Simulation summary

oxygen vacancy with an added fluorine atom near the interface of orthorhombic HfO2(100) deposited on amorphous SiO2, 0.3 Å into the orthorhombic HfO2 from interface 1
functional: r2SCAN
remark: one site in one model; includes a wider rearrangement of the stack; not checked against measurements
fluorine binding energy (positive when bound, relative to the free atom) for a charge-conserving reaction at q = +1: 7.08 eV

an N vacancy near the interface of pseudomorphic Al0.5Ga0.5N on GaN(0001), 1.0 Å into the Al0.5Ga0.5N from interface 1, the Ga face, (0001), of GaN against Al0.5Ga0.5N, at a site bonded to 1 Al + 3 Ga
functional: HSE06
remark: one site in one model; one charge is only metastable; this method missed its lab check
vertical charge transition level above the GaN VBM (charge 0 → -1): 4.01 eV
lattice relaxation energy following the vertical -1 → 0 transition: 0.77 eV